First-principles data

the gas-phase ion-pair formation e⁻ + TiMeF3 → TiF3⁻ + CH3⁺ + e⁻ was studied in r2SCAN-D4//ωB97X-D3(BJ) (remark: not checked against measurements), where its thermodynamic threshold energy at 0 K equals 11.82 eV. the dipolar dissociation (DD) channel e⁻ + SiClBr → Cl⁻ + [SiBr]⁺ + e⁻ (gas phase) was studied in PBE0-D3(BJ)//ωB97X-D3(BJ) (remark: not checked against measurements), where its thermodynamic threshold energy at 0 K equals 8.22 eV. e + TaI → Ta+ + I- + e (ion-pair production, gas phase) was studied in PBE0-D3(BJ)//ωB97X-D3(BJ) (remark: not checked against measurements; a ground state's spin is unsure; an atom's spin-orbit lowering may be too small), where its thermodynamic threshold energy at 0 K equals 7.22 eV. Within ωB97M-V//ωB97X-D3(BJ), the gas-phase DEA reaction TeI4 + e⁻ → TeI3⁻ + I (remark: not checked against measurements) is found to have a thermodynamic threshold energy at 0 K of -2.87 eV. Within CCSD(T)//ωB97X-D3(BJ), ZrO⁺ formation from gas-phase ZrO2 (e⁻ + ZrO2 → ZrO⁺ + O + 2e⁻) (remark: not checked against measurements) is found to have a thermodynamic threshold energy at 0 K of 13.31 eV. the gas-phase reaction e + GeH2I2 → GeH2I + I⁺ + 2e was studied in r2SCAN-D4//ωB97X-D3(BJ) (remark: not checked against measurements), where its thermodynamic threshold energy at 0 K equals 13.03 eV. Within ωB97M-V//ωB97X-D3(BJ), the gas-phase dissociative ionization e⁻ + BCl2(OH2) → BCl2 + H2O⁺ + 2 e⁻ (remark: not checked against measurements) is found to have a thermodynamic threshold energy at 0 K of 12.80 eV. Within PBE0-D3(BJ)//ωB97X-D3(BJ), the gas-phase dissociative ionization e⁻ + Ru(C2Me2)(CO)3 → Ru(CO)3 + MeC≡CMe⁺ + 2 e⁻ (C2Me2: 2-butyne) (remark: not checked against measurements) is found to have a thermodynamic threshold energy at 0 K of 11.12 eV. Within r2SCAN-D4//ωB97X-D3(BJ), the gas-phase ion-pair formation e⁻ + GeH2(PH3) → GeH(PH3)⁺ + H⁻ + e⁻ (remark: not checked against measurements) is found to have a thermodynamic threshold energy at 0 K of 9.13 eV. Within B2GP-PLYP-D3(BJ)//ωB97X-D3(BJ), the gas-phase DEA reaction TaCl2Br + e⁻ → TaClBr⁻ + Cl (remark: not checked against measurements; a ground state's spin is unsure) is found to have a thermodynamic threshold energy at 0 K of 3.17 eV. the gas-phase dissociative electron attachment e⁻ + SiF3(Me-amd) → SiF2(Me-amd)⁻ (rearranged) + F (Me-amd: N,N'-dimethylacetamidinato) was studied in B2GP-PLYP-D3(BJ)//ωB97X-D3(BJ) (remark: not checked against measurements), where its thermodynamic threshold energy at 0 K equals 5.27 eV. Within r2SCAN-D4//ωB97X-D3(BJ), gas-phase Al(OAc)⁺ production via e⁻ + Al(OAc)2 → Al(OAc)⁺ + OAc + 2e⁻ (remark: not checked against measurements) is found to have a thermodynamic threshold energy at 0 K of 11.51 eV.